Computed values

With r²SCAN+rVV10, we obtain for the (0001) surface of Sr3LaNb3O12 (R3) a surface energy σ of 0.95 J m-2.
Calculations on the (201) Y4BS3 surface (Cmmm, orthorhombic) with r2SCAN meta-GGA yield a surface energy σ of 0.82 J m-2.
Calculations on the (31-1) ordered MgGeSb0.5P1.5 surface (C2, monoclinic) with r2SCAN meta-GGA (remark: may be polar) yield a surface energy σ of 0.79 J m-2.
Calculations on the (130) facet of scandium hafnium silicide (ScHf5Si4) (P4/m, tetragonal) with r2SCAN meta-GGA yield a surface energy σ of 2.15 J m-2.
Calculations on the (131) Y3AsSe2 surface (C2/m, monoclinic) with r2SCAN meta-GGA yield a surface energy σ of 0.65 J m-2.
With r²SCAN+rVV10, we obtain for the (101) Cu2ZnSiSe3S surface (P1, triclinic) a surface energy σ of 0.57 J m-2.
Calculations on the (10-17) facet of Er-Fe-Al compound Er2Fe3Al (R-3m, rhombohedral) with r2SCAN meta-GGA yield a surface energy σ of 1.67 J m-2.
Calculations on the (0001) facet of magnesium bismuth nitride (Mg2BiN) (R-3m, rhombohedral) with r2SCAN meta-GGA yield a surface energy σ of 0.76 J m-2.
Calculations on the (111) AsSe2 surface (C2, monoclinic) with r²SCAN+rVV10 (remark: may be polar) yield a surface energy σ of 0.39 J m-2.
Calculations on the (013) surface of CrCoSi (Pnma) with r2SCAN meta-GGA yield a surface energy σ of 2.53 J m-2.
Calculations on the (100) Heusler-type Mn3Si surface with r2SCAN meta-GGA yield a surface energy σ of 1.74 J m-2.
Calculations on the (100) facet of Mn-Os compound MnOs (Pmma, orthorhombic) with r2SCAN meta-GGA yield a surface energy σ of 2.45 J m-2.
Calculations on the (001) surface of Tc3Tl2S2 (C2/m) with r²SCAN+rVV10 yield a surface energy σ of 0.74 J m-2.
With r2SCAN meta-GGA, we obtain for the (120) ordered Hg0.25Zn0.75Se surface (Pmn2_1, orthorhombic) a surface energy σ of 0.29 J m-2.
Calculations on the (10-1) facet of mercury molybdenum oxide (Hg2Mo2O7) (P-1, triclinic) with r2SCAN meta-GGA yield a surface energy σ of 0.26 J m-2.
With r²SCAN+rVV10, we obtain for the (131) Bi3SbTe2 surface (C2/c, monoclinic) a surface energy σ of 0.40 J m-2.